Simulation summary

tetragonal CsRbCd₂P₂ (P4mm)
functional: PBEsol0+SOC
lowest ω_opt(Γ) (< 0 if imaginary): 63.80 cm-1

cubic TaRhCo₄ (F-43m)
functional: HSE06
electronic DOS in a window of about ±0.2 eV centered on the Fermi energy: 0.514 states/eV per atom
degree of spin polarisation around EF: -41.82 %
largest atomic spin magnetic moment: 2.083 μB

orthorhombic VCrPt₄ (Pmmm), under uniaxial strain of -1.5% in the [010] direction
functional: SevenNet-l3i5 (machine-learned potential)
remark: without LO-TO splitting
ω_max(Γ): 243 cm-1

beta-bismuth orthotantalate
functional: PBEsol
mean clamped-ion dielectric constant: 6.299
zero-frequency electronic refractive index (directional average): 2.510

tetragonal Pt₂AlGaGe₂ (P-4m2)
functional: AM05
volume: 17 A^3/atom

rhombohedral In₂N (R-3m)
functional: r2SCAN
lowest ω_opt(Γ) (< 0 if imaginary): 36.34 cm-1

trigonal HfTi₂S₆ (P-31m)
functional: vdW-DF-C09
lowest ω_opt(Γ) (< 0 if imaginary): 74.00 cm-1

Mg2Pt5Cu (I4/mmm)
functional: LDA (VWN)
electronic DOS in a window of about ±0.2 eV centered on the Fermi energy: 0.594 states/eV per atom

rhombohedral Y₂InAlS₆ (R3)
functional: LDA
directionally averaged hole effective mass (harmonic mean): 0.497 m_0

orthorhombic RuCuAl₆ (Cmmm)
functional: TASK
electronic DOS in a window of about ±0.2 eV centered on the Fermi energy: 0.325 states/eV per atom

trigonal Rb₂TeO₃ (rubidium tellurite) (P321), (0001) in-plane biaxial strain of -1.5%
functional: HSE06
calculated direct band gap: 4.962 eV
strain-induced change in total energy: 1.826 meV per atom
mean biaxial stress (tension positive): -0.841 GPa

tetragonal MnFe₂Al₃ (P4/mmm), at 12 gigapascals
functional: PET-OMat-S (machine-learned potential)
remark: without LO-TO splitting
ω_max(Γ): 382 cm-1